Calculated properties

La on Hf's site next to Zr on Hf's site in monoclinic HfO2 [P21/c] (charge 0, spin 1/2, about C1 symmetry, nucleus: Hf with 7 O at 2.03 to 2.22 Å, 3.12 Å from the atom with the most spin) was studied in DD-PBE0 on HSE06 geometries (remark: the isotropic part lacks core polarization), where its isotropic component of the ¹⁷⁷Hf hyperfine tensor equals -7.11 MHz and its ¹⁷⁷Hf anisotropic hyperfine parameter b (A∥ = a + 2b) equals -0.30 MHz.

Within r2SCAN+rVV10, the etch step (*O)2SiF2 + CF3(g) → (*O)SiF2• + *OCF3 (CF3• breaking the Si-O back bond, from the O side; once the site has reacted with 1 HF) on α-cristobalite SiO2(101) with 4.9 F per nm² (1.63 nm² cell) (remark: other bonds change too; charges from the smooth valence density) is found to have an overall Bader (AIM) charge on the atoms of gas-phase origin at the TS geometry of -0.16 e.